First-principles data

crystal; space group; case; theory; remark; result
Lu2ScAlO6; I4/m; at 16 GPa; DFT (PBEsol); -; effective mass of electrons 0.85 m₀
corundum V2O3; R-3c, rhombohedral; +2.4% strain applied along the [0001] axis; MACE-MPA-0 (machine-learned potential); doubtful: it relaxed to a cell whose proportions differ from the given one's by over 8%; "strain energy E_s 3.305 meV atom⁻¹; axial stress under uniaxial loading (tensile positive) 4.309 GPa"